According to HSE06 hybrid DFT, O vacancy with added N near the amorphous Al2O3/amorphous InGaZn4O7 interface (d_int = 6.4 Å (in a-InGaZn4O7, from interface #1)) (remark: one site in one model) has a spin-only total magnetic moment of the supercell, charge state +3 of 2 μB, a closest-neighbor bond length of the N atom, to O, charge state +3 of 1.242 Å, an IAO charge of the N atom, charge state +3 of -0.13 e and a Hirshfeld spin population of the most spin-polarized atom, N, charge state +3 of 1.08 μB.
According to r2SCAN meta-GGA, an In atom (bonded to 4 O and 1 H; to 5 O without the defect; 2.05 Å from the defect) at an O vacancy holding one H (charge +1; as H on metal; the missing O was bonded to 3 In; nearest metals In at 2.1 Å, In at 2.2 Å, In at 2.6 Å, Zn at 3.3 Å and Zn at 3.5 Å) in amorphous oxide with a metal composition of In:Ga:Zn = 3:1:2 (remark: such values missed their lab check, which had only other elements; a learned potential made the glass) has a ¹¹⁵In quadrupole coupling C_Q (eQV_zz/h) of 281 MHz and a quadrupolar asymmetry of 0.62.
At the B2GP-PLYP-D3(BJ)//ωB97X-D3(BJ) level, gaseous MoCl3 (name: molybdenum trichloride) (remark: not checked against measurements) shows a vertical IP of 9.03 eV, an IP_ad of 8.86 eV, a VEA of 1.69 eV, an electron affinity (adiabatic) of 2.39 eV and a VDE of the anion of 3.05 eV.
According to r2SCAN meta-GGA, NiAl (space group Pm-3m) (under a constant hydrostatic pressure of 4 GPa, in tension along [100], other stresses relaxed, stress and strain counted from the hydrostatic state) has a σ_true at 30% tensile strain of 21.2 GPa, a σ_true at 32.5% tensile strain of 24.9 GPa, a σ_true at 35% tensile strain of 28.7 GPa and a σ_true at 37.5% tensile strain of 32.3 GPa.
At the r2SCAN+rVV10 level, a surface Hf atom (bonded to 4 F and 4 O; 2.3 Å below the adsorbate-free surface's top heavy atom) beside intact adsorbed MeOH on fluorinated monoclinic HfO2(-111), with 18.3 F per nm² (coverage 0.76 per nm²) (remark: the surface is metastable, as it has a lower form; a bond of the surface opens) shows a minimum Hf–F bond length of 1.94 Å, a largest bond length d(Hf–F) of 2.22 Å, a minimum Hf–O bond length of 2.08 Å and a largest bond length d(Hf–O) of 2.35 Å.
At the r2SCAN meta-GGA level, magnesium on the aluminum sublattice at an SISF on (111) in Al3Sc intermetallic (space group Pm-3m, no. 221) (1/3[-1-12] translation across the fault plane) (remark: not checked against measurements) shows a segregation energy at the site closest to the fault plane (negative = bound) of -0.009 eV, an E_seg at the most stable site near the fault, negative for binding of -0.018 eV and a change in fault energy per 1% of sites, estimated for a dilute random solid solution of -3.8 mJ/m².
According to HSE06 + one-dimensional multiphonon theory, a Ge atom occupying a N lattice site in beta-Si3N4 (on N bonded to 3 Si at 1.74 Å on average, magnetization 1 μB per cell at charge -2 and 0 μB per cell at charge -3) (remark: it has rearranged away from the named sites; one charge is never the lowest (negative U); the repulsion is overstated; such values missed their lab check badly, and real capture can be far faster) has a direct multiphonon electron capture cross-section at room temperature, charge state -2 of 5.7e-21 cm², a direct multiphonon electron capture cross-section at 150 K, charge state -2 of 6.1e-23 cm², a direct multiphonon electron capture cross-section at 450 K, charge state -2 of 6.3e-20 cm², an electron capture coefficient C_n at room temperature by direct multiphonon capture, initial charge state -2 of 7.9e-14 cm³/s and an apparent activation energy for thermally activated electron capture, from σ_n(T) near 300 K, capture at charge -2 of 0.16 eV.
At the r2SCAN-D4//ωB97X-D3(BJ) level, the gas-phase dissociative electron attachment e⁻ + ZnMePh → ZnPh⁻ + CH3 (remark: not checked against measurements) shows a 0 K thermochemical limit for the reaction of 1.86 eV.
According to PBE0-D3(BJ)/SMD//B3LYP-D4, the aqueous cleavage of the B-O bond of B(OH)2-OPO(OH)2 (a cluster model of borophosphosilicate glass) by water (helped by H3PO4) (3 further explicit waters, etchant at 1 mol/L, associative path) (remark: this method missed its lab check) has a ΔG of the reactant complex vs. separated reactants (25 °C) of -15.1 kJ/mol, a G(TS1) − G(separated reactants) for B–O formation at 25 °C of 14.7 kJ/mol, a ΔG for forming the first intermediate, an adduct, from the separate reactants at 25 °C of -19.8 kJ/mol, a ΔG(IM2) relative to isolated reactants (adduct, T = 25 °C) of -12.5 kJ/mol, a ΔG(separated reactants → B-O cleavage TS3) at 25 °C of 10.7 kJ/mol and a G(product complex) − G(separated reactants) at 25 °C of -33.8 kJ/mol.
At the r2SCAN+rVV10 level, (benzene)(1,3-cyclohexadiene)ruthenium adsorbed on Si(100)-(2×1), with one OH and one H on each dimer, and every OH on the same side of the row (molecular adsorption, coverage 0.85 nm⁻²) shows a net QTAIM charge of the adsorbate of 0.06 e and a ΔE_vac on adsorption of -0.62 eV.
According to r2SCAN on r2SCAN+rVV10 geometries, one N2 molecule in methylated silica glass (SiCOH) with equal numbers of methyl groups and Si atoms (simulation cell Si22C22O33H66) (at the migration bottleneck of one glass model, centred 1.55 Å from the nearest atom before gas insertion, tightest contact 2.46 Å from guest N to host H) (remark: not checked against measurements; the glass is a bond-switching model; what the saddle joins is unconfirmed; the top is approximate, as no saddle converged) has an overall permeation barrier along the optimal minimum-energy path (MEP) through the glass, referenced to the isolated gas species of 0.45 eV and a migration energy E_m (deepest site to the peak of the lowest-barrier path across the glass) of 0.46 eV.
According to r2SCAN meta-GGA, an In atom (bonded to 5 O; 3.27 Å from the defect) at interstitial H (charge -1; as H on metal; nearest metals Zn at 1.7 Å, In at 1.7 Å, Zn at 2.5 Å, In at 3.1 Å and In at 3.3 Å) in amorphous oxide with a metal composition of In:Ga:Zn = 5:1:3 (remark: not checked against measurements; a learned potential made the glass; usually not the lowest form at this charge; without the cell's charged background, about 0.2 eV higher per unit of positive charge; with the core hole its sign may differ) has an initial-state In 1s binding energy relative to the average for indium in the defect-free film of -0.43 eV and an initial-state indium 1s core-electron binding energy minus that of the same atom without the defect of -0.20 eV.